According to OFR2, Nb4Ta5 (space group Fmmm) (-2.25% uniaxial strain along [010]) has a theoretical VBM–CBM gap of 0.00 eV.
At the HSE level, sodium fluorotitanate (space group P-31m) shows a theoretical VBM–CBM gap of 7.12 eV.
In experiments on Bi2PbO6 (P-31m), the optical gap is 1.92 eV (PbSb2O6 type, diffuse reflectance). According to HSE, Bi2PbO6 (space group P-31m) has a theoretical VBM–CBM gap of 1.48 eV.
At the r2SCAN+rVV10 level, SnGeSeTe (space group Pm) shows a theoretical VBM–CBM gap of 0.61 eV.
At the r²SCAN level, Hg3SSe2 (space group P3m1) (+1% uniaxial strain along [0001]) shows a theoretical VBM–CBM gap of 0.00 eV.
According to r²SCAN, Sc2PdSi2 (space group C2/m) has a theoretical VBM–CBM gap of 0.00 eV.
According to r²SCAN, SnGeSe2 (space group C2/m) has a theoretical VBM–CBM gap of 0.00 eV.
At the SCAN+rVV10 level, Fe4TaHf (space group P-3m1) shows a theoretical VBM–CBM gap of 0.00 eV.
At the HSEsol level, selenium monosulfide (space group P1) (at 6 GPa) shows a theoretical VBM–CBM gap of 1.62 eV.
According to vdW-DF3-opt2, SnHf4S7Se3 (space group P3m1) has a theoretical VBM–CBM gap of 0.48 eV.
According to r²SCAN, SrWF6 (space group C2/m) (remark: doubtful: it relaxed to a cell whose proportions differ from the given one's by over 8%) has a theoretical VBM–CBM gap of 0.24 eV.
At the HISS level, ZrPd6Ga (space group Amm2) (+1% biaxial strain in the (001) plane) shows a theoretical VBM–CBM gap of 0.00 eV.
Experiment gives ZnLi2GeS4 (α, orthorhombic) a band gap of 4.07 eV. At the HSE level, ZnLi2GeS4 (space group Aem2) shows a theoretical VBM–CBM gap of 3.87 eV.
According to HSE, Be5Hg2S7 (space group I-4m2) has a theoretical VBM–CBM gap of 1.89 eV.
According to rVV10, He (space group P63/mmc) (at 1.5 GPa) has a theoretical VBM–CBM gap of 18.08 eV.
According to HSEsol, Ti5Al4 (space group P63/mcm) has a theoretical VBM–CBM gap of 0.00 eV.
At the evGW0@r2SCAN level, HfAl2MnO6 (space group R3) (remark: not the ground state) shows a theoretical VBM–CBM gap of 5.41 eV.
According to HSE, TaBi2NaO6 (space group R3) (R3 order with 50% unlike pairs) has a theoretical VBM–CBM gap of 3.87 eV.
At the sX-LDA level, CsLiTeSe (space group P3m1) shows a theoretical VBM–CBM gap of 0.35 eV.
At the mBJ level, Cd3Se2S (space group Pm) shows a theoretical VBM–CBM gap of 2.07 eV.
At the HSE06+D3 level, GaFeI6 (space group Cm) shows a theoretical VBM–CBM gap of 2.15 eV.
According to rev-vdW-DF2, H5NCl2 (space group Imm2) has a theoretical VBM–CBM gap of 5.26 eV.
At the HISS level, NiCo3Hf2Si4 (space group C222) shows a theoretical VBM–CBM gap of 0.00 eV.
At the HSE level, BiNa5O5 (space group C2/m) shows a theoretical VBM–CBM gap of 2.42 eV.